First-principles data

We ran r2SCAN on the (001) surface plane of BiSn5Mg6 [Immm] (14.5 Å film) (remark: doubtful: the cells may differ in a second way, such as a distortion that only some of them made, so their differences needn't come from the stated change) and found that its surface energy σ is 0.50 J m⁻².
When the (101) surface plane of BiAgOSe [P4/nmm] (11.0 Å film) is calculated with PBEsol, the surface energy σ is 0.67 J m⁻².
When the (110) surface plane of Al5Ga4Zn [P2/m] (6.1 Å film) is calculated with HSE06 (remark: doubtful: it includes the strain energy of another functional's geometry), the surface energy σ is 0.70 J m⁻².
We ran r2SCAN on the (11-20) surface plane of GaHgSbTe [R3m] (6.6 Å film) and found that its surface energy σ is 0.32 J m⁻².
When the (11-20) surface plane of GaRaAs [P3m1] (6.5 Å film) is calculated with r2SCAN, the surface energy σ is 0.41 J m⁻².
When the (110) surface plane of Bi4Y5Se [I4/m] (13.7 Å film) is calculated with HSE06 (remark: doubtful: it includes the strain energy of another functional's geometry), the surface energy σ is 0.81 J m⁻².
When the (110) surface of YSc2Cu [Cmcm] (12.7 Å film) is calculated with r2SCAN, the surface energy σ is 1.44 J m⁻².
We ran PBEsol on the (100) surface plane of silver selenide (Ag2Se) [Pnma] (10.5 Å film) (remark: doubtful: the cells may differ in a second way, such as a distortion that only some of them made, so their differences needn't come from the stated change) and found that its surface energy σ is 0.31 J m⁻².
We ran PBEsol on the (100) surface plane of ZnSc2 [Pnma] (6.1 Å film) and found that its surface energy σ is 1.63 J m⁻².
We ran SevenNet-l3i5 (machine-learned potential) on the (010) surface plane of NbAlSc2O7 [Cm] (8.9 Å film) and found that its surface energy σ is 1.09 J m⁻².
We ran PBEsol on the (010) surface plane of PtTa [Cmcm] (10.4 Å film) and found that its surface energy σ is 2.41 J m⁻².
When the (100) surface plane of FeLaSi3 [I4mm] (8.3 Å film) is calculated with PBEsol, the surface energy σ is 1.53 J m⁻².
We ran HSE06 on the (11-20) surface plane of PtLuP [P-6m2] (10.1 Å film) (remark: doubtful: it includes the strain energy of another functional's geometry) and found that its surface energy σ is 1.52 J m⁻².
We ran BEEF-vdW on the (100) surface of InAl2P2As [I-4m2] (8.0 Å film) (remark: doubtful: it includes the strain energy of another functional's geometry) and found that its surface energy σ is 0.79 J m⁻².
We ran r2SCAN on the (010) surface plane of ScY2LaO6 [Cm] (7.4 Å film) and found that its surface energy σ is 1.12 J m⁻².
When the (100) surface of Rb2SrSn2Se4 [C2/m] (7.9 Å film) is calculated with LDA (remark: doubtful: it includes the strain energy of another functional's geometry), the surface energy σ is 0.27 J m⁻².
When the (10-10) surface plane of Pb2GaLiO6 [P-31m] (14.0 Å film) is calculated with r2SCAN, the surface energy σ is 1.25 J m⁻².
We ran GAM on the (001) surface plane of VTiSi4 [C2/m] (7.1 Å film) (remark: doubtful: it includes the strain energy of another functional's geometry) and found that its surface energy σ is 2.18 J m⁻².
When the (10-10) surface of Ca2Mg3Ag [P63/mmc] (10.5 Å film) is calculated with PBEsol, the surface energy σ is 0.71 J m⁻².
When the (100) surface plane of Cu2Au3Pd3 [Immm] (9.8 Å film) is calculated with vdW-DF3-opt2 (remark: doubtful: it includes the strain energy of another functional's geometry), the surface energy σ is 1.73 J m⁻².
When the (001) surface plane of Ni4Nb [Imma] (6.1 Å film) is calculated with r2SCAN, the surface energy σ is 2.49 J m⁻².
We ran vdW-DF-C09 on the (110) surface plane of GaAuSr4 [P4/mmm] (10.9 Å film) (remark: doubtful: it includes the strain energy of another functional's geometry) and found that its surface energy σ is 0.76 J m⁻².
When the (11-20) surface plane of Ga2Zn2YSr [P-3m1] (8.9 Å film) is calculated with HSE06 (remark: doubtful: it includes the strain energy of another functional's geometry), the surface energy σ is 1.17 J m⁻².
When the (100) surface plane of ordered Rb0.5Li0.5Cl [P4/nmm] (9.4 Å film) is calculated with HSE06, the surface energy σ is 0.18 J m⁻².